Calculated properties

Formula & Symmetry & Functional & Bulk elastic modulus [GPa] \\
\hline
Ba2SrO3 (barium strontium oxide) & P-3m1, no. 164 & PET-MAD-S 1.6+D3(BJ) (machine-learned potential) & 80 \\
Be3ZnS3Se & P3m1, no. 156 & GGA-PBEsol & 86 \\